Ag substituting for Ge in Fe3Ge (Pm-3m) (12.5% Ag) was studied in GGA-PBEsol, where its length of lattice vector a equals 3.602 Å, its ⟨d_NN⟩ (dopant site, 12-fold coordination) equals 2.582 Å and its relative change in mean atomic volume equals 1.621 %. the (101̄0) rhombohedral HfMgAs₂ surface (R3̄m, rhombohedral) (5.5-Å-thick slab) was studied in TM, where its EA equals 3.96 eV.